| Crystal | Case | Functional | Remark | Number of cleaved back bonds in the supercell |
|---|---|---|---|---|
| Ge(110) with one H on every top Ge atom after H→Cl exchange of 0.7 per nm² | 1.36 nm² cell | r2SCAN+rVV10 | - | 0 |
| rearranged form of fluorinated α-Al2O3(1-102), with terminal F and bridging F, after replacing 4.9 O per nm² by 2 F each | 1.22 nm² cell | r2SCAN+rVV10 | a rebuilt layer, which a real surface needn't reach | 12 |
| initially bare (100) surface of MgO after replacing 5.7 O per nm² with 2 Br each | 1.41 nm² cell | r2SCAN+rVV10 | a rebuilt layer, which a real surface needn't reach | 7 |
| hydroxylated monoclinic ZrO2(001), with 7.5 bridging OH per nm², after adsorbing 5.6 HF per nm² | 1.07 nm² cell | r2SCAN+rVV10 | a lower structure may exist; a rebuilt layer, which a real surface needn't reach | 2 |
| initially bare tetragonal SrTiO3(001), SrO-ended, after replacing 7.4 O per nm² by S | 1.21 nm² cell | r2SCAN+rVV10 | a rebuilt layer, which a real surface needn't reach | 3 |
| restructured form of adsorbate-free C54-TiSi<sub>2</sub>(001) after adsorbing 15.3 S per nm² | 1.57 nm² cell | r2SCAN+rVV10 | a rebuilt layer, which a real surface needn't reach | 56 |